compound; method; remark; log10 of an upper bound on the rate constant in cm³ molecule⁻¹ s⁻¹ (100 °C, high-pressure limit); log10 of an upper bound on the rate constant in cm³ molecule⁻¹ s⁻¹ (200 °C, high-pressure limit); log10 of an upper bound on the rate constant in cm³ molecule⁻¹ s⁻¹ (300 °C, high-pressure limit); log10 of an upper bound on the rate constant in cm³ molecule⁻¹ s⁻¹ (400 °C, high-pressure limit)
gas-phase reaction of ScCl3 with CH3CH(CH3)OH to form Sc(CH3CH(CH3)O)Cl2 by proton transfer and HCl elimination; collision-limit rate theory on PBE0-D3(BJ)//ωB97X-D3(BJ); "the same calculation in ωB97M-V missed its lab check on rates; no saddle was found, and the real rate may be far lower; the pair may be trapped as a complex"; -11.7; -11.5; -11.3; -11.1